| formula | space group | system | functional | remark | result |
|---|---|---|---|---|---|
| Y5PdCu4 | P4/mmm | neutral Pd-on-Cu antisite (site 2 of 2), 40-atom cell | GGA-PBEsol | - | density of states within about 0.4 eV of the Fermi energy 0.717 states/eV per atom |
| TiZnGa | P63/mmc | (11-20) surface, 8.4 Å film | r²SCAN | - | electron work function 4.62 eV |
| tetragonal CrFe2GaC | #123 | neutral Ga-on-Fe antisite, 30-atom cell, from the pure elements | HSE06 | doubtful: it includes the strain energy of another functional's geometry | E_form 1.38 eV |
| La2AlSi | P21/m | (100) surface, 11.7 Å film | HISS | doubtful: it includes the strain energy of another functional's geometry | surface energy per unit area 1.19 J m⁻² |
| Ba8Ca | I4/mmm | (110) surface, 9.0 Å film | HISS | doubtful: it includes the strain energy of another functional's geometry | surface energy per unit area 0.29 J m⁻² |
| C15 TiCr2 | - | In substitutional on Ti, 1 in 8 | GGA-PBEsol | - | density of states within about 0.4 eV of the Fermi energy 0.793 states/eV per atom |
| Sc2SbBi | Pbcm | (010) surface, 3.6 Å film | GGA-PBEsol | - | VBM depth below vacuum 4.99 eV |
| hexagonal Sr2CoCuP2 | #187 | neutral P-on-Cu antisite, 24-atom cell | r2SCAN+rVV10 | - | density of states within about 0.4 eV of the Fermi energy 0.445 states/eV per atom; spin polarization near EF -47.16 %; largest local spin magnetic moment μ_spin 1.427 Bohr magnetons |
| GaAlBAs3 | Imm2 | (100) surface, 7.5 Å film | r²SCAN | - | VBM depth below vacuum 4.91 eV |
| rhombohedral PbAt2 | #166 | atomically thin sheet, 3 layers | HSE06 | - | VBM depth below vacuum 6.17 eV |
| ZrNbCo4 | F-43m | W substituting for Zr, 1 in 4 | rMS-RPBEl | - | density of states within about 0.4 eV of the Fermi energy 1.119 states/eV per atom; spin polarization near EF -6.53 %; total magnetization of the cell 20.5 Bohr magnetons; largest local spin magnetic moment μ_spin 1.414 Bohr magnetons |
| V2Si2O7 | Fd-3m | S substituting for O (next to 4 V), 1 in 28 | SOGGA11 | - | total magnetization of the cell 16 Bohr magnetons; largest local spin magnetic moment μ_spin 1.888 Bohr magnetons |
| monoclinic Hf6Zr2C3N5 | #8 | neutral Zr-on-Hf antisite (site 1 of 6), 48-atom cell | r2SCAN+D3(BJ) | - | density of states within about 0.4 eV of the Fermi energy 0.238 states/eV per atom |
| Ru5Ir4 | I4/mmm | (100) surface, 4.0 Å film | HSE06 | doubtful: it includes the strain energy of another functional's geometry | surface energy per unit area 3.14 J m⁻² |
| NbWSnS6 | Cm | sheet, 1 layer | HSE06+D3(BJ) | doubtful: it includes the strain energy of another functional's geometry | ΔHf -0.61 eV/atom |
| CaPt2Ga2 | I4/mmm | - | GGA-PBEsol | - | lowest zone-center optical phonon frequency (negative if imaginary) 88.66 cm⁻¹ |